With rev-vdW-DF2, we obtain for B in place of one Ni atom in the top plane of the ferromagnetic Ni(100) surface (remark: this method missed its lab check on pure metals) an E$_{sub}$ (B from BH$_{3}$(g) − 3/2 H$_{2}$(g), Ni to FM bulk Ni) of -1.29 eV and an E$_{seg}$ (vs. equivalent site 5.2 Å deep, negative when this site is preferred) of -0.85 eV.